Computed values

According to BEEF-vdW, Ti incorporated on the In sublattice (Ti_In) in indium antimonide (1/16 substitution) (remark: doubtful) has a substitutional energy of 0.72 eV.
According to v2-sregTM, AsHgP (11-20) (R3m) (3.5-Å-thick slab) has a work function φ of 4.41 eV.
According to rVV10, a two-dimensional crystal of SbTe2Ti2 (R-3m) (layer count 3) has a work function φ of 4.90 eV.
At the GGA-PBEsol level, BaPdS2 (Cmcm) shows a volume of 24.9 Å^3/atom.
At the HSE level, Ca3In2Mg2 (Immm) shows a computed electronic band gap of 0.00 eV.
According to HSE, Pb incorporated on the Y sublattice (Pb_Y) (site 2 of 3) in monoclinic yttrium oxide (C2/m) (1/12 substitution) has a substitutional energy of 8.07 eV.
At the r2SCAN+rVV10 level, Ga substituting for B in MnB2SnO6 (R-3) (1 in 8) shows a net spin magnetic moment per cell of 20 Bohr magnetons and a maximum atom-resolved spin moment of 4.458 Bohr magnetons.
According to HISS, a film, in (001) orientation, of Co4Fe3 (thickness ≈ 10 Å, indexed as {100} in the underlying cubic cell) has a computed electronic band gap of 0.00 eV.
At the r²SCAN level, Ni substituting for Co in Y5Co2Pt (Fmmm) (1 in 8) shows an electronic DOS in a window of about ±0.4 eV centered on the Fermi energy of 0.859 states/eV per atom.
At the v2-sregTM level, AsLaORu (P4/nmm) shows a computed electronic band gap of 0.00 eV.
According to SCAN+rVV10, As4Hf2Pd4Ti (P1) has a computed energy separation between the highest filled and lowest empty states of 0.000 eV.
According to r²SCAN, ordered Ta0.5Nb0.5Ru3 (P4/mmm) has a volume of 14.5 Å^3/atom.
According to r²SCAN, the (010) surface of Ti6WAl5 (Cmmm) (12.3 Å film) has a surface energy γ of 1.87 J/m^2.
At the GGA-PBEsol level, the neutral Te vacancy (V_Te) (4-fold site) in AuNiTe4 (P2/m) (24-site supercell) shows an electronic DOS in a window of about ±0.4 eV centered on the Fermi energy of 0.533 states/eV per atom.
According to optB88-vdW, P incorporated on the C sublattice (P_C) in hafnium lead carbide (P63/mmc) (1/8 substitution) has an electronic DOS in a window of about ±0.4 eV centered on the Fermi energy of 0.395 states/eV per atom.
At the r²SCAN level, Cd incorporated on the Bi sublattice (Cd_Bi) in Bi2Hf6V (P31m) (1/6 substitution) shows an electronic DOS in a window of about ±0.4 eV centered on the Fermi energy of 0.738 states/eV per atom.
According to N12-SX, BaScAuSe3 (P21/m) has a computed electronic band gap of 0.93 eV.
According to GGA-PBEsol, Al2BaGe2 (101) (I4/mmm) (12.1-Å-thick slab) has a mean nearest-neighbor separation of 2.737 angstrom, a vertical distance between the film's topmost and bottommost nuclei of 10.97 angstrom and a shortest interatomic contact of 2.499 angstrom.
According to r2SCAN+SOC, Si10VW4 (001) (Fmmm) (11.3-Å-thick slab) has an electronic DOS in a window of about ±0.2 eV centered on the Fermi energy of 0.453 states/eV per atom.
According to mBEEF, In incorporated on the Zn sublattice (In_Zn) (5-fold site) in BaPtZn3 (I4mm) (1/15 substitution) (remark: doubtful: it includes the strain energy of another functional's geometry) has a substitutional energy of -0.25 eV.
At the r2SCAN+SOC level, AgY3Zn2 (101) (P4/mmm) (10.1-Å-thick slab) shows a computed electronic band gap of 0.00 eV.
According to r²SCAN, Si incorporated on the Ge sublattice (Si_Ge) (site 1 of 3) in Ge4Nb3Ti3 (C2) (1/12 substitution) has an electronic DOS in a window of about ±0.4 eV centered on the Fermi energy of 0.404 states/eV per atom.
At the HSE level, Ni6SiV (P4/mmm) shows a single-crystal elastic constant C44 of 134.0 GPa and a VRH Poisson's ratio of 0.306.
At the PET-OMat-S (machine-learned potential) level, Mg2Pd2Ag3Au9 (C2) shows a bulk modulus of 115 GPa.